Simulation summary

At the TM level, an Al dopant on an Ag site in PtAg3 in Pm-3m (1 of 24 replaced) (remark: doubtful: it includes the strain energy of another functional's geometry) shows a ΔE_sub of -1.6 eV.

According to DFT (r2SCAN), a P dopant on a Si site (site 1 of 4) in PbSi2C3 in P3m1 (1 of 12 replaced) has a ΔE_sub of 1.9 eV.

According to DFT (r2SCAN), a P dopant on an As site in CaTaAs2 in R-3m (1 of 14 replaced) has a length of lattice vector a of 3.780 Å, a unit cell dimension c of 20.36 Å, an average nearest-neighbor distance at the 6-coordinate dopant site of 2.676 Å and a ΔV/V (per-atom volumes) of -0.502 %.

According to DFT-PBEsol, the (001) facet of RuAl12 in Im-3 (film thickness 7.5 Å) has a surface formation energy of 1.2 J m-2.

According to DFT-PBEsol, the (001) surface of Hf2Sn in I4/mmm (19.2 Å film) has a workfunction of 4.0 eV.

According to DFT-PBEsol, the (110) facet of HfZr3CN3 in P4mm (film thickness 9.1 Å) has a mean density of states in a window of roughly ±0.2 eV centred on E_F of 0.310 states/eV per atom.

At the r²SCAN+SOC level, the (001) facet of TaNbC2 in I4_1/amd (film thickness 11.1 Å) shows a workfunction of 3.6 eV.

At the vdW-DF level, the (10-10) facet of Rb2NaIrBr6 in P-3m1 (film thickness 19.1 Å) shows a CBM depth below vacuum of 2.8 eV.